Calculated properties

Task: estimate the r2SCAN meta-GGA result for the (110) surface of Cu2BeSnTe4 [I-4] (remark: may be polar).
Answer: surface energy per unit area 0.43 J m⁻²

Q: What does r2SCAN meta-GGA give for the (01-18) Hf4CN3 surface [R-3m, no. 166]?
A: The surface energy per unit area is 1.74 J m⁻².

Q: What does r2SCAN meta-GGA give for the (101) Nb6Si5 surface [Ibam, no. 72]?
A: The surface energy per unit area is 2.11 J m⁻².

Task: estimate the r2SCAN meta-GGA result for the (111) Rb2LiYI6 surface [Fm-3m, no. 225].
Answer: surface energy per unit area 0.10 J m⁻²